Computed values

compound & symmetry & method & formation energy [eV per atom] \\
\hline
Tl3InTe3 & P-1 & r2SCAN+rVV10 & -0.4 \\